When ε-VO(PO4) (Cc, No. 9) is calculated with r2SCAN, the hydrostatic piezoelectric charge coefficient is 15.3 pC/N, the maximum shear piezoelectric coefficient is 17.8 pC/N and the largest squared coupling factor of the thickness-shear mode is 13.7 %.
We ran PBEsol on tetragonal Mo5Si3 (I4/mcm) and found that its net magnetic moment μ is 0.00 μ_B/atom.
When K2Cr3Hf4Si3O24 (C2, No. 5) is calculated with r2SCAN, the formation enthalpy is -2.79 eV per atom.
When Bi7Te10I (P3m1, No. 156) is calculated with HSE06 (remark: without spin-orbit coupling), the calculated electronic band gap is 0.88 eV.
When ZnAl (P63/mmc) is calculated with r2SCAN, from the optical spectrum, the plasma frequency ωp of the free electrons is 7.97 eV.
We ran r2SCAN+rVV10, for the best-conducting or the mean polarisation on RhO2 (Pbcn, No. 60) (remark: above a zero of ε1 at 0.28 eV that is too damped to count) and found that its lowest plasmon energy (best-conducting or mean polarization) is 10.06 eV.
When Y2CS (R-3m) is calculated with HSE06, the calculated electronic band gap is 0.45 eV.
We ran r2SCAN on the (10-11) surface of SrS2O6 (R-3m) and found that its VBM depth below vacuum is 6.33 eV.
We ran HSE06 on CaCeP2 (I41/amd) and found that its calculated direct band gap is 1.02 eV.
When V2SiO5 (Fddd) is calculated with r2SCAN+U, the calculated direct band gap is 1.51 eV.
We ran r2SCAN+rVV10 on RbKPt (Pnma) and found that its theoretical density is 5.41 g/cm3, its E_compound − E_competing phases is 147 meV/atom and its cohesion energy is 2.62 eV per atom.
We ran anisotropic Eliashberg theory in r2SCAN on NiBe7 (Fm-3m, No. 225) (spin-orbit: if heavy) and found that its anisotropic Eliashberg Tc (r2SCAN, with any spin-orbit correction) is 0.9 K.
We ran AMSET (on r2SCAN's bands) on CdZn2Ge3As2P4 (I-42d, No. 122) (wavelength: 670, thickness: 2000, diameter: 20, bias: 3, gap: HSE06, bands: semilocal) and found that its electron mobility in the photodiode is 3606.1 cm² V⁻¹ s⁻¹ and its photodiode hole mobility μh is 525.5 cm² V⁻¹ s⁻¹.
When ScSbO4 (Cmmm) is calculated with r2SCAN, the direction-averaged CLTE at room temperature (full QHA with r2SCAN) is 4.2 10⁻⁶/K, the percentage of the positive CTE contribution offset by negative-Grüneisen modes at room temperature (r2SCAN) is 12 % and the phonon thermal conductivity divided by linear expansion coefficient at room temperature from r2SCAN is 8.14 MW/m.
We ran HSE06 on K3SmI6 (P2_1/c, No. 14) and found that its birefringence Δn (λ = 193 nm, HSE06 bands) is 0.110 and its 193 nm refractive index calculated with the HSE06 hybrid functional is 2.30.
We ran HSE06 on HoHCl2 (P6_3/mmc, No. 194) (remark: 4f levels left out) and found that its calculated electronic band gap is 5.40 eV.